With r²SCAN, we obtain for In4GaSb5 (Imm2) a ΔEf of -0.2 eV per atom.

Calculations on LiTaSe3 (R3c) with r2SCAN+D3(BJ)-ATM yield a ΔEf of -0.9 eV per atom.

Calculations on ordered In0.25Ga0.75Te0.75S0.25 (P3m1, No. 156) with r2SCAN+D3(BJ) yield a ΔEf of -0.5 eV per atom.

With GGA-PBEsol, we obtain for ordered Pb2HgSeTe0.5S1.5 (C2, No. 5) a ΔEf of -0.3 eV per atom.

With GGA-PBEsol, we obtain for Hf2MoSi6 (C222, No. 21) a ΔEf of -0.6 eV per atom.

With LDA, we obtain for titanium(IV) phosphide (Pnma, No. 62) (remark: doubtful: it includes the strain energy of another functional's geometry) a ΔEf of -0.9 eV per atom.

Calculations on Rb2TlInTe2 (Pm, No. 6) with r²SCAN yield a ΔEf of -0.7 eV per atom.

Calculations on Ca2Ga2S5 (P-3m1, No. 164) with PET-OMAD-S+D3(BJ) (machine-learned potential) yield a ΔEf of -1.4 eV per atom.

Calculations on TaIrCu (Cmcm, No. 63) with r2SCAN+D3(BJ)-ATM yield a ΔEf of -0.4 eV per atom.

Calculations on Zn2Ga2O5 (R3m, No. 160) with GGA-PBEsol yield a ΔEf of -1.7 eV per atom.

With TPSS, we obtain for hafnium nitride (P-62m, No. 189) (remark: doubtful: it includes the strain energy of another functional's geometry) a ΔEf of -1.6 eV per atom. In the lab, HfN (B1, Fm-3m) shows a formation enthalpy of -88.2 kcal/mol, or -1.91 eV/atom (298 K).

With PET-MAD-S 1.6 (machine-learned potential), we obtain for Ti2MoNbC4 (P4mm) a ΔEf of -0.7 eV per atom.

Calculations on PdNiGaAl (P4mm, No. 99) with LDA yield a ΔEf of -0.7 eV per atom.

With LDA, we obtain for HfMo2Si2C5 (P3m1, No. 156) a ΔEf of 0.2 eV per atom.

With HSE06, we obtain for Hf2TiC3 (I4/mmm, No. 139) a ΔEf of -1.0 eV per atom.

With SevenNet-l3i5 (machine-learned potential), we obtain for ordered Mg0.5Cd0.5O (C2/c, No. 15) a ΔEf of -1.7 eV per atom.